First-principles data

Formula  Space group  Theory  Remark  Result
monoclinic double perovskite Sr<sub>2</sub>HoSbO<sub>6</sub>  -  r²SCAN  4f moments left out  total magnetic moment per atom 0.00 μB per atom
Rb2HfSb2O6  R-3m  HSE  -  calculated E<sub>g</sub> (direct) 4.56 eV; density 5.58 g/cc